Simulation summary

1. orthorhombic Au4 Bi1 in Imma: r²SCAN bare conduction-electron plasma energy Ep 4.90 eV, minimum Drude plasma frequency over polarization directions 3.84 eV, energy of the lowest plasmon mode 11.09 eV, −Re(ε)/Im(ε) at a wavelength of 633 nm 0.41, solar absorptance of an opaque sample 32 %, daylight transmission at 10 nm thickness 20 %